Simulation summary

- LaY3Hf3ZrO14 [R-3m]: LAK (remark: doubtful: it includes the strain energy of another functional's geometry) alloy formation enthalpy from the R-3m parent compounds LaY3Hf4O14 and LaY3Zr4O14 0.759 meV per atom